Within r²SCAN, a random alloy of CaAl2Ga2O7 [C2/c] is found to have a mixing energy of 3.1 meV/atom, an interaction parameter of 0.037 eV per shared site, a density of 3.69 g/cm³ and a volume above Vegard's law of 0.0 %.
Within r²SCAN, a random solid solution of CuB0.25Ga0.75S2 [No. 122] is found to have a mixing energy of 23.9 meV/atom, an interaction parameter of 0.509 eV per shared site, a density of 4.36 g/cm³ and a volume above Vegard's law of 0.1 %.
Within r²SCAN, a random alloy of Cu2Cd0.25Mn0.75GeS4 [Pmn21] is found to have a mixing energy of 1.0 meV/atom, an interaction parameter of 0.043 eV per shared site, a net spin moment of 0.00 μB/atom, a density of 4.29 g/cm³ and a volume above Vegard's law of 0.0 %.
Within r²SCAN, a random solid solution of Gd1.25Y0.75O3 [No. 206] is found to have a mixing energy of 2.2 meV/atom, an interaction parameter of 0.024 eV per shared site, a density of 6.70 g/cm³ and a volume above Vegard's law of 0.0 %.
A random solid solution of Ag0.333Cu2.667PSe4 [No. 31] was studied in r²SCAN, where its mixing energy equals 7.7 meV/atom, its interaction parameter equals 0.208 eV per shared site, its density equals 5.49 g/cm³ and its volume above Vegard's law equals 0.2 %.
Within r2SCAN+rVV10, a random alloy of Se0.875Fe0.125O2 [P42/mbc] (remark: The cell didn't keep the structure that is given, since its atoms moved up to 1.5 Å from their sites and it was strained by 6%, so its values are those of a distorted form) is found to have a mixing energy of 55.1 meV/atom, an interaction parameter of 1.511 eV per shared site, a net spin moment of 0.17 μB/atom, a density of 4.16 g/cm³ and a volume above Vegard's law of 3.4 %.
Within r2SCAN+U, a random alloy of V0.375Sn0.625O2 [P42/mnm] is found to have a mixing energy of 32.0 meV/atom, an interaction parameter of 0.410 eV per shared site, a net spin moment of 0.12 μB/atom, a density of 6.17 g/cm³ and a volume above Vegard's law of 0.3 %.
Within r2SCAN+rVV10, a random solid solution of GaP0.889Sb0.111 [No. 216] is found to have a mixing energy of 24.0 meV/atom, an interaction parameter of 0.486 eV per shared site, a density of 4.40 g/cm³ and a volume above Vegard's law of -0.2 %.